Computed values

Compound & Symmetry & Method & Result \\
\hline
MgV₆O₁₅ & Cm & r2SCAN+U & average QTAIM charge of Mg 1.78 e; average QTAIM charge of V 2.28 e; average QTAIM charge of O -1.03 e \\
Y2MoCrC3 & Cm & r²SCAN & average QTAIM charge of Y 1.73 e; average QTAIM charge of Mo 0.82 e; average QTAIM charge of Cr 1.01 e; average QTAIM charge of C -1.76 e \\
V₂MoCo & P4/mmm & r²SCAN & average QTAIM charge of V 0.79 e; average QTAIM charge of Mo -0.68 e; average QTAIM charge of Co -0.90 e \\
TcOCl4 & P21/c & r2SCAN+rVV10 & average QTAIM charge of Tc 2.04 e; average QTAIM charge of O -0.54 e; average QTAIM charge of Cl -0.38 e \\
In₂SnAs₃ & Imm2 & r2SCAN+rVV10 & average QTAIM charge of In 0.80 e; average QTAIM charge of Sn 0.71 e; average QTAIM charge of As -0.77 e \\
TiMo & Imma & r²SCAN & average QTAIM charge of Ti 1.05 e; average QTAIM charge of Mo -1.05 e \\
Na₂MgSn₂Se₆ & C2/m & r2SCAN+rVV10 & average QTAIM charge of Na 0.86 e; average QTAIM charge of Mg 1.68 e; average QTAIM charge of Sn 1.43 e; average QTAIM charge of Se -1.04 e \\
Sr2(SeO4)F2 & C2/c & r²SCAN & average QTAIM charge of Sr 1.71 e; average QTAIM charge of Se 2.97 e; average QTAIM charge of O -1.17 e; average QTAIM charge of F -0.85 e \\